Calculated properties

Q: What does r2SCAN+rVV10 on rescaled rev-vdW-DF2 geometries give for Sb in place of one N atom 4.3 Å below the TiN(100) surface (remark: the same calculation in rev-vdW-DF2 missed its lab check on pure metals; run without spin, though it may be magnetic)?
A: The substitution energy (Sb taken from gaseous SbH3 minus 3/2 H2, N returned to gaseous NH3 minus 3/2 H2) is 9.56 eV.

Task: estimate the BEEF-vdW on rescaled rev-vdW-DF2 geometries result for a single ruthenium atom substituted into the palladium lattice 1.9 Å beneath the (100) face (remark: the same calculation in rev-vdW-DF2 missed its lab check on pure metals).
Answer: substitutional energy of Ru at the Pd site (μ_Ru and μ_Pd from the pure solids) 0.57 eV and energy of segregation from the corresponding site 3.9 Å deep to this site (negative if favorable) 0.03 eV